With r²SCAN, we obtain for USc3Tl4S8 (R-3m) a closest Sc–S contact distance of 2.62 angstrom, a closest U–S contact distance of 2.75 angstrom and a closest Tl–S contact distance of 3.15 angstrom.